Si vacancy near the interface of a SiO2 layer on 4H-SiC(1-100), distance to interface 1: 1.9 Å, within 4H-SiC, site coordination: 4 C; DFT-HSE06 (remark: one site in one model; one charge is only metastable; this method missed its lab check); trap energy ET − EV for the -3/-4 transition, with EV of 4H-SiC 3.66 eV; thermodynamic charge-transition level ε(-3/-4) below the conduction-band minimum of 4H-SiC -0.53 eV; ε(-3/-4) − E_VBM, a-SiO2 5.82 eV; thermodynamic transition level (-3/-4), energy below the conduction band minimum of amorphous SiO2 1.66 eV